| Crystal | Symmetry | Theory | Formation energy per atom [eV/atom] | lab value |
|---|---|---|---|---|
| BrInSe2Sn2 | P3m1 | r2SCAN+rVV10 | -0.49 | - |
| InPdSc | P-62m | r²SCAN | -0.81 | - |
| IrO3Tl | P63/mmc | r2SCAN+rVV10 | -0.73 | - |
| delta-Pd2Al3 | P-3m1 | r2SCAN+rVV10 | -0.79 | - |
| Te2Y | P4/nmm | r2SCAN+rVV10 | -1.38 | - |
| Na2S2 (disodium disulfide) | Cmce | r²SCAN | -0.96 | Na2S2 (P-62m): formation enthalpy = -412.1 kJ/mol |
| TiP-type zirconium monophosphide | - | r²SCAN | -1.56 | - |
| As6Mg7Sr2 | R-3 | r²SCAN | -1.00 | - |
| SbBr3 (antimony(III) bromide) | P63/mmc | HSE06+D3 | -0.47 | SbBr3 (orthorhombic): formation enthalpy = -259.4 kJ/mol, or -0.6721 eV/atom (298 K) |
| Ag2RbSc3Te6 | C2/m | r2SCAN+rVV10 | -1.11 | - |
| ordered Mg0.5Zn0.5As2 | F222 | r2SCAN+rVV10 | -0.28 | - |
| NaCrVO6 | P3 | r²SCAN | -2.05 | - |